gaseous VOCl, name: chlorooxovanadium; ωB97M-V//ωB97X-D3(BJ) (remark: not checked against measurements); vertical ionisation energy (VIE) 9.50 eV; ionization energy (adiabatic) 8.91 eV; vertical first electron affinity 1.55 eV; AEA 1.70 eV; VDE of the anion 1.82 eV
gaseous Rh(O2CH)2, name: bis(formato)rhodium; B2GP-PLYP-D3(BJ)//ωB97X-D3(BJ) (remark: not checked against measurements); vertical ionisation energy (VIE) 9.38 eV; vertical first electron affinity 1.97 eV; AEA 2.04 eV; VDE of the anion 2.28 eV
gaseous GeHI, name: iodogermylene; CCSD(T)//ωB97X-D3(BJ); vertical ionisation energy (VIE) 9.04 eV
gaseous TaOF3, name: trifluorooxotantalum; r2SCAN-D4//ωB97X-D3(BJ) (remark: not checked against measurements); vertical ionisation energy (VIE) 12.48 eV; ionization energy (adiabatic) 11.68 eV; AEA 0.91 eV; VDE of the anion 2.29 eV
gaseous CoOI, name: iodooxocobalt; PBE0-D3(BJ)//ωB97X-D3(BJ) (remark: not checked against measurements; includes a large, rough spin-orbit shift); vertical ionisation energy (VIE) 9.70 eV
gaseous Ir(acac)(chd), name: (acetylacetonato)(1,3-cyclohexadiene)iridium; ωB97M-V//ωB97X-D3(BJ) (remark: not checked against measurements); vertical ionisation energy (VIE) 7.01 eV; ionization energy (adiabatic) 6.80 eV; AEA 0.09 eV; VDE of the anion 0.32 eV
gaseous Mn(MeCp), name: (methylcyclopentadienyl)manganese; CCSD(T)//ωB97X-D3(BJ); vertical ionisation energy (VIE) 6.95 eV; ionization energy (adiabatic) 6.72 eV
gaseous RuOCl, name: chlorooxoruthenium; B2GP-PLYP-D3(BJ)//ωB97X-D3(BJ) (remark: not checked against measurements; a ground state's spin is unsure; lacks the spin-orbit correction); vertical ionisation energy (VIE) 9.33 eV